AgTlSnClF5 (space group P1, no. 1) | optB88-vdW | effective mass of electrons 0.95 mₑ
insoluble anhydrite (calcium sulphate), under uniaxial strain of +0.8% in the [100] direction | HSE06 | calculated direct gap E_g,dir 8.571 eV
Au2NiGa (space group P4/mmm, no. 123), with the lattice vectors of Ir2NiGa | WC | N(E) within ~0.2 eV of E_F 0.358 states/eV per atom | ⟨v_F⟩ 5.889 10⁵ m/s | maximum site-projected spin moment 0.000 μ_B
Ba2SrCaS4 (space group P2/m, no. 10), under uniaxial strain of +0.75% in the [100] direction | HSE06 | unit-cell parameter a 7.568 Å | b-axis length 4.331 Å | lattice constant c 7.527 Å | density 3.788 g/cc | average nearest-neighbor distance 3.024 Å | shortest S–neighbor distance in the first coordination shell 2.970 Å
RhSn2 (space group I4/mcm, no. 140) | PBEsol+DMFT | largest persistent d-electron local moment in the paramagnet 0.041 μ_B | max. d-shell μ_inst 1.151 μ_B | m*/m_band 1.058
Ba2BeN2 (space group I4/mmm, no. 139), under uniaxial strain of +1.5% in the [100] direction | MACE-MPA-0 (machine-learned potential) | E(ε) − E(0) 0.896 meV per atom | tension-positive uniaxial stress 0.924 GPa
Ba2SrNa (space group Cmmm, no. 65), with the lattice vectors of Ba2SrCa | rSCAN (remark: doubtful) | ⟨v_F⟩ 2.738 10⁵ m/s
La2AlGe (space group Amm2) | HSE06 | N(E) within ~0.2 eV of E_F 0.740 states/eV per atom | ⟨v_F⟩ 3.152 10⁵ m/s
NaAgF2 (space group P21/m) | r2SCAN+D3(BJ) | average volume per atom 13 Å3/atom
GdSnN (space group P4/nmm, no. 129) | MACE-MPA-0 (machine-learned potential) | lowest zone-center optical phonon frequency (negative if imaginary) 11.12 1/cm
SrCaPt3Zn (space group R3m, no. 160), under an applied pressure of 20 GPa | HSE06 | N(E) within ~0.2 eV of E_F 0.194 states/eV per atom
Mg5Se2STe2 (space group Cm, no. 8) | PBEsol | ε(0) 8
Rb2HgTe (space group Fm-3m, no. 225), with the lattice vectors of K2HgTe | DD-PBE0 | calculated band-gap energy 2.7 eV
NaRbSe (space group P4/nmm, no. 129) | PBEsol | E_form -0.8 eV/atom
W4Ru3 (space group R3m, no. 160) | MACE-MPA-0 (machine-learned potential) | compression modulus 275 GPa
BaCN2 (space group C2/m) | LDA | average volume per atom 19 Å3/atom
ordered AlSb0.75As0.25 (space group Pm-3m, no. 221) | PBEsol | compression modulus 72 GPa
MgZnSSe (space group R3m, no. 160), under biaxial strain of -2.4% in the (10-10) plane | LDA | average volume per atom 22 Å3/atom
Sr2BaAl (space group P4mm, no. 99) | PBEsol | lowest zone-center optical phonon frequency (negative if imaginary) 52.29 1/cm
lithium aluminum selenide (LiAlSe2) (space group I-42d, no. 122) | PBEsol (remark: without LO-TO splitting) | highest optical phonon frequency at Γ 375 1/cm
LiZrRhPb (space group F-43m, no. 216) | HSE06 | calculated band-gap energy 1.6 eV
Sr6As3ICl2 (space group C2/m, no. 12) | PBEsol+D3(BJ) (remark: doubtful: it includes the strain energy of another functional's geometry) | energy of mixing ΔE_mix (reference states: Sr2AsCl and Sr2AsI, both in space group R-3m) 16.58 meV per atom
BaZnGe3 (space group I4mm, no. 107) | MACE-MPA-0 (machine-learned potential) (remark: without LO-TO splitting) | highest optical phonon frequency at Γ 181 1/cm
GdLuCo2Si2 (space group Imma, no. 74) | MACE-MPA-0 (machine-learned potential) | average volume per atom 17 Å3/atom